rocksaline MgN2W was studied in r²SCAN, where its average volume per atom equals 9.7 Å3/atom.
trigonal GdMg3Mo6NO15 in P3m1 was studied in r2SCAN+U (remark: the magnetic order is undecided), where its largest local moment equals 6.80 Bohr magnetons and its saturation magnetization equals 0.00 T.
Within the study of adsorption in HSE06+D4 (starting from r2SCAN's structures), tetragonal Ag6Al2Ti (001) in I4/mmm is found to have an E_ads(O) from HSE06+D4 of 1.08 eV.
rhombohedral H3N4O12Rb in R3 was studied in derived from HSE06, and from the study of self-trapping (r2SCAN+rVV10, with the carrier's self-interaction removed), with any spin-orbit correction, where its computed conduction band minimum relative to the small hole polaron level, with any spin-orbit correction to E_g equals 2.06 eV.
trigonal FeIr3Mn2Ni6 in P-3m1 was studied in r²SCAN, where its average volume per atom equals 12.2 Å3/atom.
rhombohedral I2IrLa2 (0001) in R-3m was studied in r²SCAN, where its CO adsorption energy (r2SCAN) equals -0.03 eV.
AlB3C3N2 in Aem2 was studied in r²SCAN, where its mass density equals 1.59 g/cm³, its formation energy with respect to competing phases equals 306 meV atom⁻¹ and its cohesive energy equals 6.46 eV/atom.
A neutral O-site vacancy (V_O) in rhombohedral AlCd2O6Ta in R-3 was studied in r²SCAN, where its change in total cell magnetization due to one vacancy equals 0.00 Bohr magnetons.
Within r²SCAN, Ga2Ta3W3N9 in P31m is found to have a K_0 of 149 GPa.
Within r2SCAN+U, triclinic Ca4FeMo2NiO12 in P-1 is found to have a K_0 of 154 GPa.
tetragonal GePt3Sm in P4mm was studied in r²SCAN, where its mass density equals 14.21 g/cm³, its formation energy with respect to competing phases equals -1 meV atom⁻¹ and its electronic density of states at the Fermi level N(E_F) equals 0.45 per eV per atom.
Bi2Sc2Hf2N3 in P-3m1 was studied in r²SCAN, where its shear modulus equals 25 GPa and its modulus of elasticity in tension equals 67 GPa.